Compound	Symmetry	Case	Theory	Remark	Result	experiment
HgSr	Pm-3m	-	SCAN	without LO-TO splitting	ω_max(Γ) 95 cm⁻¹	-
ZnTe (zinc telluride)	-	-	PBEsol+U	doubtful	static dielectric constant κ 11.3	static permittivity 10.4 (cubic, 300 K)
CuNSSi	P6_3mc	-	BEEF-vdW	-	volume per atom 20.9 Å3/atom	-
CN4Ta3Zr2	P3m1	-	SCAN	-	density of states within about 0.2 eV of the Fermi energy 0.512 states/eV per atom	-
HgMgP4Sn2	I-4	uniaxial strain ∥ [001]: +1.6%, transverse dimensions constant	HSE06	-	computed smallest valence-to-conduction band gap at the same k-point 1.234 eV; strain energy 1.820 meV/atom; uniaxial tensile stress (negative in compression) 1.444 GPa	-
AcClS	F-43m	-	SevenNet-l3i5 (machine-learned potential)	-	volume per atom 30.0 Å3/atom	-
AuCa2CuSn2Zn4	Amm2	-	PBEsol	-	E_form -0.34 eV/atom	-
Zn4Al3GaP4O4	P1	-	r2SCAN	-	mean high-frequency relative permittivity 6.617; zero-frequency electronic refractive index (directional average) 2.572	-
PbSeSn2Te3Zn	Amm2	-	B1WC	doubtful: it includes the strain energy of another functional's geometry	excess enthalpy over a mechanical mixture of Amm2 Pb3ZnSeTe3 and Amm2 Sn3ZnSeTe3 0.544 meV/atom	-
CdGa2Se2	R-3m	-	r2SCAN	-	bulk modulus B_0 20 GPa	-
Al2Ga2S5Se	C2	-	PBEsol	-	bulk modulus B_0 94 GPa	-
AgAu4	C2/m	-	r2SCAN	-	volume per atom 17.5 Å3/atom	-